Ti3GaNdPb2SrO12 (P1) / hybrid DFT (HSE06) (remark: 4f levels left out) / computed min. direct gap 3.46 eV / computed band-gap energy (incl. SOC) 3.30 eV